DFT results

[r2SCAN with HSE06 band edges] Cu4KAsS4 (space group #4), potassium vacancy: acceptor level (0/1−) above Ev = 0.13 eV, acceptor level (0/1−) below Ec = 2.12 eV
[r2SCAN with HSE06 band edges] SrLu2O4 (strontium lutetium oxide) (space group #62), zirconium atom occupying a lutetium lattice site, multiplicity 4, Wyckoff letter c, fractional position 0.08, 0.25, 0.89 (remark: further charges may be stable): full width at half maximum of the emission band at 300 K for hole capture at charge 0 = 0.64 eV